Simulation summary

When a slab model of the orthorhombic Pca21 HfO₂ (010) surface (free-standing, 4 cation layers) (polar axis [001], no adsorbates) is calculated with HSE06 on r2SCAN+rVV10 geometries (remark: not checked against measurements; it may have no barrier to the lower form; only metastable; the k-mesh can miss a band edge), the electron affinity from the bulk CBM, averaged over both surfaces is 2.42 eV.
We ran HSE06 on r2SCAN+rVV10 geometries on an unsupported 6-cation-layer ZrO₂ (001) slab cleaved from the monoclinic P21/c phase (double-sided NH₃ adsorption, 2 per side per 27 Å² cell) (remark: not checked against measurements; sensitive to the arrangement of H; the k-mesh can miss a band edge) and found that its electron affinity from the bulk CBM, averaged over both surfaces is 0.10 eV.
When a free-standing (001) film of 6 cation layers cut from brookite (Pbca) TiO2 (indexed on a 9.2 × 5.4 × 5.1 Å cell, with 2 NH3 taken up on each face per 50 Å² cell) is calculated with r2SCAN+rVV10 (remark: not checked against measurements; sensitive to the arrangement of H; the k-mesh can miss a band edge), the electron affinity from the bulk CBM, averaged over both surfaces is 3.44 eV.
We ran r2SCAN+rVV10 on an unsupported 6-cation-layer Hf₀.₅Zr₀.₅O₂ (001) slab cleaved from the monoclinic P21/c phase (alternating Hf and Zr planes, +1.5% biaxial strain, clean surfaces) (remark: not checked against measurements; the k-mesh can miss a band edge) and found that its EA (bulk band edge, higher-vacuum-level surface) is 3.34 eV and its electron affinity χ of the lower-E_vac face, referenced to the bulk conduction band minimum is 3.26 eV.
We ran one-shot HSE06 on r2SCAN+rVV10 orbitals and geometries on a freestanding MgO thin film with (110) surfaces and 10 cation layers derived from the Fm-3m rocksalt structure (2 adsorbed NH₃ per face in a 2×2 cell (50 Å²)) (remark: not checked against measurements; sensitive to the arrangement of H; the k-mesh can miss a band edge) and found that its electron affinity from the bulk CBM, averaged over both surfaces is -0.05 eV.
When a (112̄0)-cut slab of B4 (wurtzite, P63mc) GaN with 10 cationic layers and vacuum on both sides (double-sided NH₃ adsorption, 1 per side per 29 Å² cell) is calculated with one-shot HSE06 on r2SCAN+rVV10 orbitals and geometries (remark: not checked against measurements; sensitive to the arrangement of H; the k-mesh can miss a band edge), the electron affinity from the bulk CBM, averaged over both surfaces is 2.82 eV.
We ran one-shot HSE06 on r2SCAN+rVV10 orbitals and geometries on a free-standing (101)-cut membrane of rutile-structured GeO₂ (P42/mnm) comprising 6 cationic layers (5 adsorbed H₂O per face in a 2×1 cell (46 Å²)) (remark: not checked against measurements; some molecules are loosely bound and turn easily; sensitive to the arrangement of H; the k-mesh can miss a band edge) and found that its electron affinity from the bulk CBM, averaged over both surfaces is 4.17 eV.
When a free-standing (0001) film of 8 cation layers cut from α (corundum, R-3c) Al2O3 (indexed on a 4.8 × 4.8 × 13.0 Å cell, with 1 NH3 taken up on each face per 20 Å² cell) is calculated with one-shot HSE06 on r2SCAN+rVV10 orbitals and geometries (remark: not checked against measurements; sensitive to the arrangement of H; the k-mesh can miss a band edge), the electron affinity from the bulk CBM, averaged over both surfaces is -4.47 eV.
When an isolated slab of 5 cation layers cleaved from bulk Fm-3m fluorite CeO₂ parallel to (111) (double-sided H₂O adsorption, 7 per side per 51 Å² cell) is calculated with r2SCAN+rVV10 (remark: not checked against measurements; some molecules are loosely bound and turn easily; sensitive to the arrangement of H; the k-mesh can miss a band edge), the electron affinity from the bulk CBM, averaged over both surfaces is 3.82 eV.